AgSmO2 [R-3m] was studied in r2SCAN meta-GGA (remark: 4f moments left out), where its net magnetic moment equals 0.00 μB/atom.